Simulation summary

K2SeCl4 (I4/mmm, No. 139), on the lattice of K2TeCl4 by DFT (PBEsol) => computed smallest direct gap 2.208 eV
ordered PbSe0.75Te0.25 (Pmmm, No. 47) by DFT (PBEsol) (remark: without LO-TO splitting) => highest zone-center phonon 130 cm-1